{"compound": "antiferrodistortive strontium titanate", "method": "rSCAN", "energy difference ΔE with respect to the P4/mbm phase [meV per atom]": -0.47}